Calculations on ScIn2N3 in Immm with PET-OMat-S (machine-learned potential) yield an incompressibility of 168 GPa.
Calculations on a (110)-oriented CuBiSF2 surface in Cmcm (7.3 Å thick) with r²SCAN yield a CBM depth below vacuum of 3.3 eV.